Calculations on CoCNO2H5Cl2 [C2/c] with r2SCAN yield a largest local magnetic moment (spin contribution) of 2.603 μ_B.
Calculations on neutral antisite Sc on the Co sublattice in GaNiCoSc [F-43m, cubic] (32 atoms/cell) with PBEsol yield a density of states within about 0.4 eV of the Fermi energy of 0.650 states/eV per atom, a spin polarisation near the Fermi level of 0.04 %, a net spin magnetisation per cell of 4.927 μ_B and a largest local magnetic moment (spin contribution) of 0.612 μ_B.
With HSE06, we obtain for a (110) slab of LaMg4Ba3 [P4/mmm, tetragonal] (d_slab = 11.7 Å) a work function Φ of 2.52 eV.
Calculations on VAu7Cu8 [I4/mmm] (middle pair) with LDA yield a density of states within about 0.4 eV of the Fermi energy of 0.475 states/eV per atom, a spin polarisation near the Fermi level of 21.93 % and a largest local magnetic moment (spin contribution) of 2.052 μ_B.